{"compound": "675 °C-annealed WS₂ with a MoS₂ content of 20% and tantalum doping of 10^16.8 cm⁻³ (growth conditions: 800 °C, anion share 0.6, 10^−4 bar hydrogen)", "method": "VASP (PBEsol with hybrid band edges)", "remark": "hydrogen from H2 or its compound with the anion, whichever gives it the lower chemical potential", "log10 of the hole concentration in cm⁻³": 16.09, "dopant chemical potential relative to saturation [eV]": -1.45}
{"compound": "SiGe grown at 575 °C with 5% Ge and Ga doping of 10^19.55 cm⁻³", "method": "Our DFT code (r²SCAN)", "log10 of the hole concentration in cm⁻³": 19.55, "dopant chemical potential relative to saturation [eV]": 0.0434}
{"compound": "4H-SiC crystal grown in hydrogen (10^−1 bar, 1900 °C, anion share 1) with Al incorporated at 10^20.25 cm⁻³", "method": "VASP (PBEsol with hybrid band edges)", "remark": "hydrogen from H2 or its compound with the anion, whichever gives it the lower chemical potential", "log10 of the hole concentration in cm⁻³": 17.79, "acceptor level above the valence band maximum [eV]": 0.354, "dopant chemical potential relative to saturation [eV]": 0.198}
{"compound": "GaSb containing 10^18.93 Zn atoms/cm³, grown at 700 °C and anion richness 0.5 (0 = anion-poor, 1 = anion-rich)", "method": "VASP (PBEsol)", "log10 of the hole concentration in cm⁻³": 19.58, "acceptor level above the valence band maximum [eV]": 0.0105, "log10 dopant solubility [cm^-3]": 20.69}
{"compound": "GaAs containing 10^17.6 Zn atoms/cm³, grown at 500 °C and anion richness 1 (0 = anion-poor, 1 = anion-rich)", "method": "VASP (PBEsol)", "log10 of the hole concentration in cm⁻³": 17.55, "acceptor level above the valence band maximum [eV]": 0.0212, "base-10 logarithm of the compensating charge per cubic centimeter": 14.28, "dopant chemical potential relative to saturation [eV]": -0.776}
{"compound": "4H polytype of SiC containing 10^17 B dopant atoms/cm³ after growth at 1200 °C with anion share 1", "method": "VASP (PBEsol)", "log10 of the hole concentration in cm⁻³": 16.73, "acceptor level above the valence band maximum [eV]": 0.160, "dopant chemical potential relative to saturation [eV]": -0.547}
{"compound": "MoS₂ containing 10^20.55 Nb atoms/cm³, grown at 1100 °C and anion richness 0.7 (0 = anion-poor, 1 = anion-rich)", "method": "Our DFT code (r²SCAN)", "log10 of the hole concentration in cm⁻³": 20.55, "acceptor level above the valence band maximum [eV]": 0.0980, "dopant chemical potential relative to saturation [eV]": -0.197}
{"compound": "400 °C-annealed InAs with a GaAs content of 47% and magnesium doping of 10^19.3 cm⁻³ (growth conditions: 600 °C, anion share 0.85, 10^−1 bar hydrogen)", "method": "VASP (PBEsol)", "log10 of the hole concentration in cm⁻³": 19.30, "log10 dopant solubility [cm^-3]": 19.54, "dopant chemical potential relative to saturation [eV]": -0.0805}